First-principles data

At the DFT-PBE level, ordered Na0.5Li0.5NbO3 in R3, no. 146 (remark: without LO-TO splitting) shows a highest zone-center phonon frequency of 873 cm⁻¹.
According to DFT-PBEsol, Pt3NiGe2Si2 in Pm (+2% biaxial strain in the (100) plane) has a longest distance from Si to its first shell of neighbours of 2.836 Å and a strain normal to the (100) plane of -1.934 %.